First-principles data

Task: estimate the SCAN+rVV10 result for ZrPtPd2 (P4/mmm) (remark: doubtful: the average over energy may be far from the value at the Fermi level itself, and can even change the other way).
Answer: DOS within ~0.4 eV of E$_F$ 0.395 states/eV per atom

Q: What does PBEsol+DMFT give for an Au dopant on a Mg site (site 2 of 5) in hexagonal Mg$_{15}$Mn (P$\bar{6}$m2, #187) (1 out of 30)?
A: The largest local d moment surviving at long times in the paramagnet is 3.210 μ_B and the maximum equal-time d-shell moment is 3.333 μ_B.

Q: What does BEEF-vdW give for the orthorhombic BaAu$_2$VSe$_4$ (010) surface (I222, #23) (7.8 Å thin film)?
A: The magnetic moment is 0.1 Bohr magnetons per atom.

Task: estimate the r²SCAN+D3(BJ) result for TaGeTe4 (Cmc21).
Answer: lattice parameter a 3.828 angstrom, unit-cell parameter b 16.20 angstrom, lattice parameter c 10.89 angstrom, D$_{calc}$ 7.511 g/cm^3, mean nearest-neighbour distance 2.754 angstrom and average interlayer spacing 8.100 angstrom

Task: estimate the r²SCAN+SOC result for C substituting for B in Ca2IrB (R3m) (1 in 13) (remark: doubtful: it includes the strain energy of another functional's geometry).
Answer: substitutional energy 1.7 eV

Q: What does DFT-HSE06 give for orthorhombic SrYAuSe$_3$ (Cmcm, #63)?
A: The calculated largest gap near E$_F$ is 2.010 eV and the calculated HOMO-LUMO energy gap ΔE$_{HL}$ is 2.010 eV.

Task: estimate the DFT (LDA) result for a neutral missing Pd atom (next to 4 Hf and 8 Pd) in tetragonal HfFePd$_6$ (P4/mmm, #123) (32 atoms per supercell, pure elements as reference).
Answer: defect formation enthalpy ΔH$_f$ 2.1 eV

Task: estimate the HSE03+SOC result for monoclinic ZrSe$_2$I$_2$ (C2/m, #12).
Answer: calculated E$_{gap}$ 1.6 eV

Task: estimate the DFT-PBEsol result for a Li dopant on a Cd site (site 2 of 4) in monoclinic MgCd$_4$S$_2$Se$_3$ (Cm, #8) (1 out of 12).
Answer: substitutional energy 0.1 eV

Task: estimate the DFT-PBEsol result for the (100) surface of PrZnSbO (P4/nmm) (6.1 Å film).
Answer: workfunction 3.2 eV

Task: estimate the rev-vdW-DF2 result for hexagonal ZrIrSn (P$\bar{6}$2c, #190).
Answer: DOS within ~0.4 eV of E$_F$ 0.383 states/eV per atom

Task: estimate the mBEEF result for a neutral interstitial H atom in rhombohedral SrSi$_2$ (R$\bar{3}$m, #166) (24-atom simulation cell, Si-rich chemical potentials) (remark: doubtful: it includes the strain energy of another functional's geometry).
Answer: defect formation enthalpy ΔH$_f$ 0.2 eV

Task: estimate the DFT-HSE06 result for the monoclinic Sc$_4$S$_5$Se (010) surface (C2/m, #12) (3.7 Å thin film).
Answer: surface formation energy 0.6 J m-2

Task: estimate the DFT-HSE06 result for the tetragonal Hf$_4$TiN$_5$ (001) surface (I4/m, #87) (4.5 Å thin film).
Answer: workfunction 2.6 eV

Q: What does DFT-r2SCAN give for a neutral Cu-on-Ni antisite defect (next to 3 Cu and 9 Ni) in monoclinic Ni$_3$Cu (C2/m, #12) (36 atoms per supercell)?
A: The average outward movement of the atoms coordinating the defect site is 0.012 angstrom and the maximum host-atom displacement Δr$_{max}$ is 0.025 angstrom.

Task: estimate the DFT-PBEsol result for a neutral O vacancy (site 2 of 8) in Cd3Ga2HfO8 (Cm) (28-atom cell, from the pure elements).
Answer: defect formation enthalpy ΔH$_f$ 4.6 eV